a shorted capacitor of wurtzite AlN (0001) between Pt(111) electrodes, 8 cation planes thick, fcc Pt strained to fit the film, single domain, with 1/3 O added for each outermost cation at its top interface, polarized away from the top interface, planes counted from the interface that the polarization points away from by r2SCAN+rVV10 (remark: not checked against measurements; an electrode reconstructed; an interface reacted) => out-of-plane polar cation–anion displacement δz in cation plane 7 0.59 Å, out-of-plane polar cation–anion displacement δz in cation plane 8 0.63 Å
wurtzite Al0.67Sc0.33N(0001) film sandwiched between Ti-terminated TiN(111) electrodes under short-circuit conditions, 8 cation planes thick, ordered alloy with zigzag chains of the rarer cation, rock-salt TiN strained to fit the film, abrupt single-domain model, with Mo in place of the metal of the electrode's first plane at its top interface, polarized toward the top interface, planes counted from the interface that the polarization points away from by r2SCAN+rVV10 (remark: not checked against measurements; the electrode is strained by up to 5.6%) => out-of-plane polar cation–anion displacement δz in cation plane 7 0.54 Å, out-of-plane polar cation–anion displacement δz in cation plane 8 0.58 Å
short-circuited Pt(111)/wurtzite Al0.67Sc0.33N(0001)/Pt(111) capacitor, 8 cation planes thick, ordered alloy with zigzag chains of the rarer cation, fcc Pt strained to fit the film, single domain, with 1/3 O added for each outermost cation at its top interface, polarized toward the top interface, planes counted from the interface that the polarization points away from by r2SCAN+rVV10 (remark: not checked against measurements; an interface reacted) => out-of-plane polar cation–anion displacement δz in cation plane 7 0.46 Å, out-of-plane polar cation–anion displacement δz in cation plane 8 -0.11 Å
MFM capacitor of tetragonal (P4mm) PbTiO3 (001) with its Ni-terminated NiAl(001) top and bottom electrodes shorted, 16 cation-plane slab terminated by TiO2 at the bottom and PbO at the top, NiAl electrodes (CsCl structure type) strained in-plane to the film, abrupt interfaces, single domain, P up (away from the bottom interface), planes counted starting at the interface P points away from by r2SCAN+rVV10 (remark: not checked against measurements) => out-of-plane polar cation–anion displacement δz in cation plane 7 0.31 Å, out-of-plane polar cation–anion displacement δz in cation plane 8 0.42 Å, out-of-plane polar cation–anion displacement δz in cation plane 9 0.31 Å, out-of-plane polar cation–anion displacement δz in cation plane 10 0.42 Å, out-of-plane polar cation–anion displacement δz in cation plane 11 0.31 Å, out-of-plane polar cation–anion displacement δz in cation plane 12 0.42 Å
a shorted capacitor of wurtzite Al0.86Sc0.14N (0001) between Ta(111) electrodes, 8 cation planes thick, ordered alloy with zigzag chains of the rarer cation, bcc Ta strained to fit the film, abrupt single-domain model, planes counted from the interface that the polarization points away from by r2SCAN+rVV10 (remark: not checked against measurements; an electrode reconstructed) => out-of-plane polar cation–anion displacement δz in cation plane 7 0.55 Å, out-of-plane polar cation–anion displacement δz in cation plane 8 0.61 Å
a shorted capacitor of wurtzite Al0.67Sc0.33N (0001) between W(110) electrodes, 8 cation planes thick, ordered alloy with zigzag chains of the rarer cation, bcc W strained to fit the film, abrupt single-domain model, with 1/3 N removed for each outermost cation at its top interface, polarized toward the top interface, planes counted from the interface that the polarization points away from by r2SCAN+rVV10 (remark: not checked against measurements) => out-of-plane polar cation–anion displacement δz in cation plane 7 0.51 Å
short-circuited Ti(0001)/wurtzite Zn0.67Mg0.33O(0001)/Ti(0001) capacitor, 8 cation planes thick, ordered alloy with zigzag chains of the minority cation, hcp Ti strained to the film, single domain, planes numbered from the interface P points away from by r2SCAN+rVV10 (remark: not checked against measurements; an electrode reconstructed; an interface reacted) => out-of-plane polar cation–anion displacement δz in cation plane 7 0.67 Å, out-of-plane polar cation–anion displacement δz in cation plane 8 -2.55 Å